Simulation summary

Crystal & Space group & System & Theory & Remark & top zone-centre optical mode [cm⁻¹] \\
\hline
CsGaSe2 & C2/c & - & DFT-PBEsol & without LO-TO splitting & 283 \\
BaMgO2 & P4/nmm & - & vdW-DF3-opt2 & without LO-TO splitting & 539 \\
Ta2CO & P4/mmm & - & DFT-r2SCAN & doubtful; without LO-TO splitting & 519 \\
1T-SnSe2 & P-3m1 & +1.5% shear strain between [11-20] and [1-100] & optB88-vdW & without LO-TO splitting & 226 \\
Sb2OSe2 & C2/m & - & DFT (LDA) & without LO-TO splitting & 589 \\
CdHgZn2Te4 & P-42m & - & vdW-DF-cx & without LO-TO splitting & 181 \\
MoSn2Se6 & C2/m & - & rVV10 & without LO-TO splitting & 206 \\
pyrochlore lutetium hafnate & Fd-3m & - & DFT-r2SCAN & without LO-TO splitting & 811 \\
CaSnO3 & Cmcm & - & PET-OMAD-S (machine-learned potential) & without LO-TO splitting & 656 \\
Ti4RuPd & P4/mmm & -1% biaxial strain parallel to (001) & PET-MAD-S 1.6 (machine-learned potential) & without LO-TO splitting & 316 \\
Ag2ZnSiSSe3 & Cm & -1.6% biaxial strain parallel to (100) & DFT-PBEsol & without LO-TO splitting & 469 \\
Al5P3Bi2 & R3m & in the Al5P3Sb2 lattice & DFT-PBEsol & without LO-TO splitting & 443 \\